Computed values

Compound; Space group; Functional; Atomic volume [Å3/atom]
rhombohedral CAl4Cl6O; R3m; HSE06+D3; 27